Calculated properties

Compound & Symmetry & System & Method & Change in cell volume [%] \\
\hline
rhombohedral Zr4SiN5 & R-3m & 2 GPa & DFT-r2SCAN & -0.797 \\
tetragonal La2Mg & I4/mmm & 4.5 GPa & DFT-r2SCAN & -12.27 \\
D019 SnNi3 & - & 2 GPa & DFT-r2SCAN & -1.043 \\
hexagonal Ni3TiSiGe & P-6m2 & 6 GPa & DFT-r2SCAN & -3.232 \\
tetragonal Al2ScLaO6 & P4/mmm & 9 GPa & DFT-r2SCAN & -3.737 \\
Ga2Al2Se3S & P3m1 & at 2 GPa & r²SCAN+D3(BJ) & -5.378 \\
AgAlTe2 & I-42d & at 3 GPa & DFT-HSE06 & -5.581 \\
tetragonal Ga2ZnCo9 & P4/mmm & 8 GPa & DFT-PBEsol & -3.469 \\
VTaNbN3 & P3m1 & at 3 GPa & DFT-r2SCAN & -0.908 \\
rhombohedral PrRbSe2 & R-3m & 1.5 GPa & DFT-PBEsol & -3.646 \\
tetragonal Ga2Ag2Y & I4/mmm & 2.5 GPa & DFT-r2SCAN & -2.553 \\
rhombohedral Bi4Ga4CdSe & R3m & 4 GPa & DFT-r2SCAN & -7.386 \\